Simulation summary

compound	space group	system	functional	remark	result	experimental value
thallium manganese oxide TlMn$_{4}$O$_{8}$	Cm	-	r2SCAN meta-GGA	the magnetic order is undecided	magnetic moment per atom 0.1 μ_B/atom	-
zinc tantalum niobium oxide ZnTaNbO$_{6}$	P4$_{2}$nm	-	HSE06 hybrid DFT	-	theoretical lowest direct bandgap 4.03 eV; theoretical band gap in the presence of spin-orbit coupling 4.03 eV; volumetric mass density 7.01 g cm⁻³; energy relative to competing phases 22 meV/atom	-
Sc2Mg6N	P-31m	-	r2SCAN meta-GGA	-	atomic volume 20 Å^3/atom	-
LiCo4AlO8	F-43m	temperature: 300, grain: 20	r2SCAN+U	-	maximum directional κ$_{L}$ at 300 K from the r2SCAN+U phonon Boltzmann transport equation 77.52 W m-1 K-1; orientation-averaged κ$_{ph}$ at 300 K with all elements monoisotopic (Boltzmann transport, r2SCAN with a Hubbard U correction) 77.93 W m-1 K-1; four-phonon scattering fraction for heat-carrying modes at 300 K from the Boltzmann transport equation with r2SCAN+U 2.0 %; thermal-conductivity-weighted median phonon mean free path Λ$_{50}$ at 300 K (Boltzmann transport, r2SCAN with Hubbard U) 282.6 nm; r2SCAN+U phonon thermal conductivity in the a direction at 300 K from Boltzmann transport theory 77.52 W m-1 K-1; r2SCAN+U phonon thermal conductivity in the b direction at 300 K from the Boltzmann transport equation 77.52 W m-1 K-1	-
calcium lanthanum copper oxide CaLaCu$_{2}$O$_{4}$	I4/mmm	-	r2SCAN meta-GGA	-	smallest principal value of ħω_p 1.30 eV; second-highest principal plasma energy divided by the highest 1; flat-surface solar absorptance 61 %; luminous transmittance in daylight (10 nm film) 82 %; plasmonic quality factor −ε$_{1}$/ε$_{2}$ at 633 nm 0.00; reflectance at 633 nm 8 %	-
manganese cobalt aluminum silicide Mn$_{2}$Co$_{4}$AlSi	R$\bar{3}$m	-	r2SCAN meta-GGA	-	atomic volume 11 Å^3/atom	-
ordered Sb$_{2}$Se$_{0.75}$S$_{2.25}$	P$\bar{1}$	-	a photodiode's simulation (drift-diffusion, with HSE06's gap and AMSET on r2SCAN's bands)	-	photodiode f$_{3dB}$ 7.02 GHz; bandwidth-efficiency product (BEP) 7.02 GHz; saturation photocurrent density 4621.2 A/cm²; quantum efficiency under 430 nm illumination 100 %	-
HfTaC2	P4/mmm	-	r2SCAN meta-GGA	-	volumetric mass density 13.58 g cm⁻³; energy relative to competing phases 28 meV/atom; cohesive energy per atom 8.30 eV/atom; density of states at the Fermi level 0.26 per eV per atom	Ta0.5Hf0.5C (alloy, rock salt, Fm-3m): density 13.6 g/cm³ (X-ray diffraction)
WOF$_{4}$ (120) surface	I4	-	r2SCAN+rVV10	-	E$_{surf}$ 0.2 J m-2	-
ZnGeSe3	I-42d	-	r2SCAN+rVV10	-	bulk modulus K 44 GPa	-
yttrium zirconium oxide Y$_{3}$ZrO$_{6}$	R$\bar{3}$	-	r2SCAN meta-GGA	-	volumetric mass density 5.20 g cm⁻³; energy relative to competing phases 88 meV/atom; cohesive energy per atom 7.18 eV/atom	-
intermetallic V$_{6}$CoGa	P4/mmm	-	r2SCAN meta-GGA	-	volumetric mass density 6.85 g cm⁻³; energy relative to competing phases 98 meV/atom; cohesive energy per atom 4.57 eV/atom; density of states at the Fermi level 0.88 per eV per atom	-
intermetallic PdIn	P6/mmm	-	r2SCAN+rVV10	-	modulus of rigidity (G) 48 GPa; elastic modulus 127 GPa	-
zirconium aluminum carbide ZrAl$_{8}$C$_{7}$	R$\bar{3}$m	-	HSE06 hybrid DFT	-	atomic volume 12 Å^3/atom	-
intermetallic Cs$_{2}$BaIr	Cmcm	-	r2SCAN, from the Fermi surface	-	average Drude plasma frequency calculated with r2SCAN 1.76 eV	-
ordered Sn$_{0.5}$Si$_{0.5}$F$_{3}$	R$\bar{3}$m	-	r2SCAN, calibrated	-	¹¹⁹Sn isomer shift 4.84 mm/s	-
InAl3Sb4	I-42m	-	r2SCAN meta-GGA	-	bulk modulus K 53 GPa	-
iridium telluride IrTe$_{3}$	Im$\bar{3}$	-	r2SCAN+rVV10	-	magnetic moment per atom 0.0 μ_B/atom	-
Pu2C3-type Th$_{2}$C$_{3}$ (310) surface	-	-	r2SCAN meta-GGA	-	E$_{surf}$ 1.4 J m-2	-
NiGeSe	P2$_{1}$3	-	r2SCAN meta-GGA	-	volumetric mass density 7.15 g cm⁻³; energy relative to competing phases 37 meV/atom; cohesive energy per atom 3.98 eV/atom; density of states at the Fermi level 0.12 per eV per atom	-
intermetallic CaY$_{4}$PtAu$_{9}$	I4mm	-	r2SCAN meta-GGA	-	bulk modulus K 100 GPa	-
bismuth antimonide BiSb$_{3}$	P2/m	-	r2SCAN meta-GGA	-	bulk modulus K 32 GPa	-
zirconium tungsten rhenium nitride ZrWRe$_{2}$N$_{6}$	Amm2	-	r2SCAN meta-GGA	-	ΔH$_{f}$ -0.8 eV/atom	-
CdIn6Sb4Se4	F-43m	(100) surface	r2SCAN+rVV10	-	E$_{surf}$ 0.5 J m-2	-
intermetallic DyLuIrAu (110) surface	F$\bar{4}$3m	-	r2SCAN meta-GGA	-	electron work function 3.5 eV	-
ScZrAsTe	R3m	-	r2SCAN+rVV10	-	ΔH$_{f}$ -1.4 eV/atom	-
Sc$_{3}$Ge$_{2}$SbTe$_{8}$	C2/m	-	r2SCAN meta-GGA	-	electronic contribution to the dielectric constant 16.56; minimum optical phonon frequency at q = 0 -32 cm^-1; highest Γ-point phonon frequency including LO–TO splitting 238 cm^-1	-
intermetallic Sc$_{3}$Ru$_{4}$Sn (100) surface	Im$\bar{3}$m	-	r2SCAN meta-GGA	-	E$_{surf}$ 2.2 J m-2	-
InGeP	Pmn2$_{1}$	-	r2SCAN meta-GGA	-	clamped-ion permittivity ε$_{∞}$ computed with the r2SCAN functional 12.18	-
lanthanum copper oxide La$_{3}$CuO$_{6}$	P2/m	(012) surface	r2SCAN+U+rVV10	-	E$_{surf}$ 1.2 J m-2	-
yttrium selenide Y$_{3}$Se$_{4}$	Pm$\bar{3}$m	-	r2SCAN+rVV10	-	volumetric mass density 5.24 g cm⁻³; energy relative to competing phases 93 meV/atom; cohesive energy per atom 5.49 eV/atom; density of states at the Fermi level 0.21 per eV per atom	-
CuAu3Ga2Al2Te8	P2	-	HSE06 hybrid DFT	-	magnetic moment per atom 0.0 μ_B/atom	-